Simulation summary

1. In₃Ir₂ (space group No. 164): LDA mean atomic volume 19 Å³/atom
2. cubic LaNaCs₂Br₆: PBEsol mass per unit volume 3.990 g/cc, average nearest-neighbor distance ⟨d_NN⟩ 3.098 angstrom, cell length a 11.47 angstrom, avg. distance from Br to its 2 NNs 2.868 angstrom; vs expt.: LaNaCs2Br6 (elpasolite): density = 3.93 g/cm³ (single crystal, Ce-doped)
3. NiIrY₂ (space group No. 11), (100) face, 15.6 Å thick: r2SCAN surface energy per unit area 1.0 J/m²
4. L21 AlCo₂Nb: WC (remark: doubtful: the average over energy may be far from the value at the Fermi level itself, and can even change the other way) spin polarization ratio near the Fermi energy 23.58 %
5. Ni₂TiZrGe₄ (space group No. 99), arsenic substitutional on germanium (site 1 of 3), 1/16 substitution: r2SCAN+rVV10 energy of substitution -0.4 eV
6. Co₅Ge₃ (space group No. 193), (101̄1) face, 3.7 Å thick: r2SCAN average nearest-neighbor distance ⟨d_NN⟩ 2.339 angstrom, vertical distance between the film's topmost and bottommost nuclei 3.025 angstrom, minimum nearest-neighbour distance 2.287 angstrom
7. IrBa₂O₄ (space group No. 139), (100) face, 10.0 Å thick: SCAN+rVV10 (remark: doubtful: it includes the strain energy of another functional's geometry) surface energy per unit area 1.3 J/m²
8. Zr2SbP (space group P63/mmc): AM05 mean density of states in a window of roughly ±0.4 eV centred on E_F 0.313 states/eV per atom
9. In3Ga3P4As2 (space group P1), Sn substituting for As (site 1 of 2), 1 in 6: LDA (remark: doubtful: it includes the strain energy of another functional's geometry) energy of substitution 1.6 eV
10. Al₅NiY (space group No. 123): HSE06 mean density of states in a window of roughly ±0.4 eV centred on E_F 0.268 states/eV per atom
11. Cr23C6 (space group Fm-3m), Ge substituting for Cr (12-fold site), 1 in 23: optB88-vdW mean density of states in a window of roughly ±0.4 eV centred on E_F 0.809 states/eV per atom
12. Bi₅Ba (space group No. 71), (100) face, 10.1 Å thick: r2SCAN surface energy per unit area 0.3 J/m²
13. Bi₂Rh₂Y (space group No. 59), neutral native bismuth interstitial, 30 atoms per supercell, pure elements as reference: revTPSS (remark: doubtful: it includes the strain energy of another functional's geometry) E_f 1.4 eV
14. InAg₅Au₄ (space group No. 12), (100) face, 7.2 Å thick: WC (remark: doubtful: it includes the strain energy of another functional's geometry) surface energy per unit area 1.4 J/m²
15. Ni₂CoRu (space group No. 166): PET-OMat-S (machine-learned potential) bulk modulus B 215 GPa
16. Rh₂MnTi₃ (space group No. 123), neutral titanium vacancy (8-fold site), 24-site supercell: r2SCAN average outward relaxation of the first-neighbor shell around the defect -0.012 angstrom, largest displacement of a host atom 0.060 angstrom
17. Al₃Ga₄CuLa₂ (space group No. 21), silicon substitutional on gallium (site 2 of 3), 1/12 substitution: PBEsol mean density of states in a window of roughly ±0.4 eV centred on E_F 0.331 states/eV per atom
18. PtIr₇ (space group No. 225): MS-B86bl mean density of states in a window of roughly ±0.4 eV centred on E_F 1.061 states/eV per atom
19. WBa₃O₆ (space group No. 12): HSE12 theoretical lowest direct band-gap energy E_dir 4.924 eV, harmonic average of the effective mass of holes over crystal directions 1.729 m_e
20. Nb₃HfC₂N₂ (space group No. 8): HSE06 (remark: doubtful: it includes the strain energy of another functional's geometry) enthalpy of formation -1.0 eV per atom
21. RuCaO₃ (space group No. 167), (112̄0) face, 5.5 Å thick: SevenNet-l3i5 (machine-learned potential) surface energy per unit area 0.9 J/m²
22. IrHf₂Si₂ (space group No. 127): optPBE-vdW mean density of states in a window of roughly ±0.2 eV centred on E_F 0.408 states/eV per atom
23. ZnBe₂Te₃ (space group No. 9), (010) face, 12.2 Å thick: PBEsol surface energy per unit area 0.4 J/m²
24. BiScZrLa₂Sb (space group No. 44): r2SCAN mass per unit volume 7.035 g/cc, average nearest-neighbor distance ⟨d_NN⟩ 3.154 angstrom, avg. distance from Sc to its 12 NNs 3.344 angstrom, avg. distance from Zr to its 12 NNs 3.346 angstrom